Calculated properties

- hydroxyl-covered monoclinic HfO2(-111) with OH densities of 2.3 nm⁻² (terminal) and 2.3 nm⁻² (bridging), surface Hf atom (bonded to 6 O, and to N of the adsorbate; 1.5 Å below the adsorbate-free surface's top heavy atom) beside intact adsorbed SiMe3(NMe2), surface concentration Γ = 0.76 nm⁻²: r²SCAN ΔSCF on r²SCAN+rVV10 geometries (remark: its lab check passed, but had no case like this; less sure for a transition metal in a compound) XPS chemical shift of Hf 4f7/2 from the substrate component 0.21 eV, Hf 4f7/2 XPS shift due to initial-state effects, measured from the substrate's own peak 0.20 eV, screening component of the substrate-referenced hafnium 4f7/2 binding-energy shift 0.01 eV